compound, space group, case, theory, remark, result
(010) YF₃, -, "reaction Y* + 3 F* + 2 HCOOH(g) → Y vacancy + YF(HCOO)2(g) + 2 HF(g) at a top Y atom (originally bonded to 8 F), 1.66 nm² cell", RPBE//r²SCAN+rVV10, r2SCAN+rVV10 missed its lab check on which materials etch, overall reaction energy per atom removed 3.26 eV
"monoclinic HfO₂, space group P21/c, with Sc on 12.5% and W on 6.25% of cation sites", -, "stress-free, one quasi-random Hf26Sc4W2O64 cell", r²SCAN+rVV10, -, Born effective charge Z* of Sc (average) 3.98 e; Born effective charge Z* of Hf (average) 5.18 e; Born effective charge Z* of W (average) 6.63 e; Born effective charge Z* of O (average) -2.56 e
a-Ga-Zn-O (cation ratio Ga:Zn = 5:1), -, "O atom (neighbours Ga at 1.86 Å (which has 4 O), Ga at 1.89 Å (4 O), Ga at 1.93 Å (5 O); 2.45 Å from the defect) at interstitial H (charge -1; as H on metal; nearest metals Ga at 1.7 Å, Ga at 1.8 Å, Ga at 2.8 Å, Ga at 3.0 Å and Ga at 3.6 Å)", HSE06 on r²SCAN geometries, such values missed their lab check; a learned potential made the glass; usually not the lowest form at this charge; includes a lasting rearrangement of the glass, ¹⁷O NMR quadrupolar coupling parameter C_Q 6.10 MHz; quadrupolar asymmetry 0.36
tetragonal TiAlN₂, I4₁/amd, "B at a vacancy trap on the Ti sublattice, B next to 3 N, one Al atom moved from its own site to a site of Ti, including the vacancy's formation, B taken from B2H6 with release of H2, removed Ti referred to the pure element", RPBE on rescaled r²SCAN geometries, not checked against measurements, heat of solution without zero-point correction 3.68 eV; heat of solution with the ZPE correction calculated in r2SCAN 3.40 eV
Ga7AlAs8, F-43m, "Sr on Al's site, an ordered alloy, in the growth that favours it most, with chemical potentials relative to the elements of -2.57 eV for Sr and -1.14 eV for Al", r²SCAN with HSE06 band edges, not converged with the cell's size; the defect may not keep this charge in a larger cell; not checked against measurements, defect formation energy at the valence band maximum (q = +1) 3.34 eV
clean (111) facet of bixbyite-structured Y₂O₃, -, "Cl atom (bonded to 3 Y of the surface) of reacted HCl (split into Cl (on Y) and H (on O)), coverage 0.52 per nm²", r²SCAN ΔSCF on r²SCAN+rVV10 geometries, "its lab check passed, but had no case like this; other products may be lower", "Cl 2p3/2 binding energy (referenced to the vacuum level of the adsorbate-free surface, calibrated to one measured line) 203.38 eV"
bare β-Mo₂N-type tetragonal W₂N(001), -, "ordered monolayer of the thiol C12H26S (R-SH → RS* + ½ H2, R = dodecyl), 5.46 molecules per nm², 1 per cell", optB88-vdW on rev-vdW-DF2 geometries, this kind of calculation missed its lab check; such changes were mostly too negative; noisy by about 0.05 eV, work function shift ΔΦ on coating -0.84 eV
4H-silicon carbide, -, "S on the C site next to Ge on the Si site, on the hexagonal site of C and the hexagonal site of Si, net spin 1 μB at charge +1 and 0 μB at charge 0", HSE06, the pair isn't bound at some charges; such values missed their lab check, FWHM at 0 K of the luminescence from hole capture by a centre of charge 0 0.48 eV
gaseous n-C3F7, -, name: heptafluoropropyl radical, binary-encounter-Bethe (BEB) theory on G0W0 levels//ωB97X-D3(BJ), not checked against measurements, electron ionization (EI) cross-section peak energy 118 eV
the gas-phase protolysis Ti(CH3)Cl3 + (CH3)2NNH2 → Ti(CH3N(CH3)NH)(CH3)Cl2 + HCl, -, -, r²SCAN-D4//ωB97X-D3(BJ), the same calculation in ωB97M-V missed its lab check on transition metals' reaction enthalpies, molar reaction enthalpy ΔrH at T = 298 K 20.5 kJ/mol
cubic CoSi₂ (cobalt disilicide), Fm3̄m, "(111) cleavage through a layer of substitutional Ru on Co sites, fluorite-type structure, 2.05 Ru per nm² or 1 per 4 primitive cells of the plane, neutral cell, cut between atomic planes 1.53 Å apart, with Si outermost on both sides", r²SCAN, not checked against measurements, change in rigid work of separation per Ru atom relative to the pure crystal -0.40 eV; maximum traction under rigid separation 29.5 GPa; relative change in maximum cleavage stress compared with the pristine crystal -4.0 %
surface step Zn(C₂H₅)(acac)* → Zn(C₂H₅)* + acac* on the Co(0001) surface, -, acac: acetylacetonate, harmonic transition-state theory on optB88-vdW//rev-vdW-DF2, "the same calculation in rev-vdW-DF2 missed its lab check on barriers; a bond is so stretched that an adsorbate may be little more than its pieces; the path may not begin at the reactant's pose; no saddle, as the path falls straight to the products", log10 of the forward rate coefficient in s⁻¹ at 200 °C 12.8; log10 of the forward rate coefficient in s⁻¹ at 300 °C 12.7; log10 of the forward rate coefficient in s⁻¹ at 400 °C 12.6
Ge(110) with every top Ge atom bearing a single F, -, "etch step F(g) → F (on the site's own Ge), with the surface's Ge-Ge (the named bond) parted (the first reaction of F• near the Ge-Ge chain bond of (*Ge)(*GeF)GeF2; once the site has reacted with 1 F2), 1.36 nm² cell", rev-vdW-DF2//r²SCAN+rVV10, not checked against measurements, ΔE_rxn (separated reactants → product) -3.41 eV
diamond (carbon), -, "Hf at a substitutional site, charge -1, spin 1/2, about D2d symmetry, nucleus: C with 4 C at 1.54 to 1.55 Å, 4.37 Å from the atom with the most spin, mean of 8 alike", r²SCAN on HSE06 geometries, in a test radical the isotropic part was over 25% off the all-electron value, ¹³C isotropic hyperfine parameter a_iso 7.54 MHz; dipolar ¹³C hyperfine coupling constant T (A∥ = a_iso + 2T) 0.53 MHz
a-Ga-Zn-O (cation ratio Ga:Zn = 2:1), -, "Zn atom (bonded to 4 O; 2.51 Å from the defect) at interstitial H (charge +1; as a hydroxyl; nearest metals Ga at 2.3 Å, Zn at 2.5 Å, Zn at 2.5 Å, Ga at 2.9 Å and Ga at 3.1 Å)", r²SCAN, such values missed their lab check; a learned potential made the glass, nuclear quadrupole coupling constant C_Q of ⁶⁷Zn 15.6 MHz; quadrupolar asymmetry 0.73
oxygen vacancy near the GeO₂/Ge(111) interface, -, "0.6 Å into the amorphous GeO2 from interface 1, at a site bonded to 2 Ge, Fermi level at the VBM of Ge, against O2 molecules", r²SCAN, one site in one model; not converged with the cell's size; not checked against measurements, formation energy (q = +2) 4.85 eV
complex formation step Au(C₃H₄N₂)(OH) + C₃H₃N₂⁻ ⇄ Au(C₃H₃N₂)₂⁻ + H₂O in aqueous medium, -, "ligand, in any protonation state: pyrazole", ωB97M-V/C-PCM//B3LYP-D4 with no outer waters, the same calculation in ωB97M-V/SMD missed its lab check, log stability constant (log₁₀ K) at 25 °C 14.7
cubic Mo (molybdenum), Im3̄m, "surface step with line direction [010] on the (100) plane, unreconstructed, one layer high, from the vicinal (901) surface with terraces 14.1 Å wide", r²SCAN+rVV10 on rescaled PBEsol geometries, this method missed its lab check; not converged with the slab's thickness or the k-mesh, step formation energy E_step per unit cell along the step -6 meV; E_step per unit length -1.8 meV/Å
lone Pt atom on a substrate-free pristine 1T-HfSe₂ single layer, -, -, HSE06+rVV10 on r²SCAN+rVV10 geometries, not checked against measurements, activation energy for penetration of the sheet from its lowest-energy site 1.70 eV
zircon-type hafnium silicate, -, "La on the Hf site, charge +1, spin 1, about C1 symmetry, nucleus: O with 1 Si at 1.65 Å and 1 Hf at 2.09 Å, with the most spin, mean of 2 alike", r²SCAN on HSE06 geometries, the defect's images may have set the spin's place; in a test radical the isotropic part was over 25% off the all-electron value, a_iso(¹⁷O) -39.1 MHz; A_dip(¹⁷O) (A∥ = A_iso + 2A_dip) -40.7 MHz
a-In-Ga-O (cation ratio In:Ga = 1:1), -, "In atom (bonded to 6 O at 2.07 to 2.38 Å), defect-free, quenched sample 7", LAK on r²SCAN geometries, "such values missed their lab check, which had only other elements; a learned potential made the glass", quadrupole coupling constant C_Q of ¹¹⁵In -157 MHz
"HfO₂(001) (monoclinic, clean surface)", -, "Cl atom (bonded to Al, and to Hf of the surface) of intact adsorbed AlMe2Cl, coverage 0.95 per nm²", HSE06 ΔSCF on r²SCAN+rVV10 geometries, "not checked against measurements; the surface is metastable, as it has a lower form; a bond of the surface opens", core-level Cl 2p3/2 binding-energy shift relative to Cl bonded to Al in gaseous AlMe2Cl -0.32 eV
"hydroxylated α-cristobalite SiO₂(101) (single silanols, 4.9 OH/nm²)", -, "N atom (in C6H16HfN2O; bonded to 2 C and Hf; N-C 1.45 Å, N-Hf 2.05 Å) of the adsorbed product of the step O-Hf(NEtMe)3* + O → O-HfO(NEtMe)2* + NEtMe (earlier: Hf(NEtMe)4 binds at O-H and loses NEtMe as HNEtMe), coverage 0.61 per nm²", r²SCAN+rVV10, the product may have lower forms, height relative to the topmost heavy atom of the surface before adsorption 2.7 Å
Si(100)-(2×1)-H with singly H-terminated dimer atoms, -, "reaction Si-H* + MnCp2 → Si-Mn(C5H5)* + CpH (ligand exchange on a hydrogen-ended surface), 1.18 nm² cell", r²SCAN+rVV10, not checked against measurements, E_ads of the unreacted molecule (negative = bound) -0.85 eV; ΔE_rxn from the separated reactants to the separated products 0.21 eV
wet-etch step in which aqueous H₂O₂ breaks the Y-O bond of the Y₂O₃ cluster model YF₂(H₂O)-OY(OH)₂(H₂O) while keeping its own O-O bond, -, "3 further explicit waters, etchant at 1 mol/L, a second alternative to the lowest path found, a path on which the metal first binds the new group", ωB97M-V/SMD//B3LYP-D4, "this method missed its lab check; the metal has fewer neighbors than in many solids, so may react far more easily than its film; the metal may hold too few waters; ωB97M-V's barriers on metals are below measured ones; forms with a further bridge, which can be much lower, were left out", activation free energy at 25 °C (largest rise from the reactants or any earlier minimum) 51.1 kJ/mol
vacant As site near the interface of Al₂O₃ with As-terminated GaAs(001), -, "9.4 Å into the GaAs from interface 1, the upper As-terminated (001) face of GaAs against Al2O3, at a site bonded to 4 Ga, Fermi level at the VBM of GaAs, against grey As", HSE06, one site in one model; the defect moves or rebonds away from this site; not converged with the cell's size; not checked against measurements, formation energy (q = -2) 5.56 eV; formation energy (q = -3) 6.25 eV
TiN (titanium nitride), Fm3̄m, "ordered Ta-for-Ti substitution (1 per 8 Ti sites), neutral Ti7TaN8 cell of symmetry Fm-3m, in tension along [100], other stresses relaxed", r²SCAN, -, [010] lateral strain at a longitudinal tensile strain of 15% -2.2 %; [010] lateral strain at a longitudinal tensile strain of 17.5% -2.5 %
bare anatase TiO2(001), -, "etch step CH2F2(g) → CH2 (on 2 O) + 2 F (each on 1 Ti), with the surface's Ti-O and Ti-O parted (CH2F2 breaking its C-F bond), 1.28 nm² cell", transition-state theory on ωB97M-V//r²SCAN+rVV10, "not checked against measurements; the surface is metastable, as it has a lower form", "log10 of the rate per empty site in s⁻¹ for gas-phase reactant at 1 Torr crossing the barrier at 25 °C -1.0; log10 of the rate per empty site in s⁻¹ for gas-phase reactant at 1 Torr crossing the barrier at 250 °C -0.3; log10 of the rate per empty site in s⁻¹ for gas-phase reactant at 1 Torr crossing the barrier at 600 °C 0.4; log10 k_ads→TS (s⁻¹) at 25 °C, adsorbed state as reactant -0.1; log10 k_ads→TS (s⁻¹) at 250 °C, adsorbed state as reactant 5.3; log10 k_ads→TS (s⁻¹) at 600 °C, adsorbed state as reactant 8.2"
near-interface Si dangling bond with three O back-bonds at SiO₂/Si-strained Si₀.₇₅Ge₀.₂₅(110), -, "4.3 Å into the amorphous SiO2 from interface 2, total charge 0, reaction: Si-H + H′2 → Si-H′ + HH′", r²SCAN + transition-state theory with a kT/h prefactor, one path at one site in one model; the same calculation in HSE06 missed its lab check, log10 of the ZPE-corrected forward rate constant in s⁻¹ at 125 °C -19.0; log10 of the ZPE-corrected forward rate constant in s⁻¹ at 400 °C -5.7; log10 of the ZPE-corrected reverse rate constant in s⁻¹ at 125 °C -17.8; log10 of the ZPE-corrected reverse rate constant in s⁻¹ at 400 °C -5.0
the reaction W(CO)6(g) + chd(g) → W(s) + C6H6(g) + 1/2 CHCCHCHCCH(g) + 3 CO2(g), -, "chd: 1,3-cyclohexadiene", rev-vdW-DF2, "this method missed its lab check, putting depositions too far uphill", "reaction energy without zero-point or thermal corrections -0.08 eV; reaction free energy ΔG(T = 200 °C, pi = 1 bar for each gas) -1.50 eV; reaction free energy ΔG(T = 300 °C, pi = 1 bar for each gas) -1.78 eV; reaction free energy ΔG(T = 400 °C, pi = 1 bar for each gas) -2.07 eV"
reaction Rh(EtCp)* → Rh* + (EtCp)* on Rh(100), -, -, RPBE//rev-vdW-DF2, this method puts whole depositions too far uphill, ΔE of reaction with adsorbates at infinite separation 0.20 eV
"Zn+Sn co-substituted GaN in the zinc blende structure (cation site fractions: Zn 16.7%, Sn 16.7%)", -, "stress-free, one quasi-random Ga32Zn8Sn8N48 cell", r²SCAN+rVV10, -, cell volume per cation 23.97 Å^3